Computed values

When the (0001) surface of CsPd3Te2 (space group P-3m1) is calculated with r²SCAN+rVV10, the surface energy per unit area is 0.49 J/m2. We ran r2SCAN meta-GGA on CaLaRu2Ga2 (space group P4mm) and found that its calculated band gap is 0.00 eV.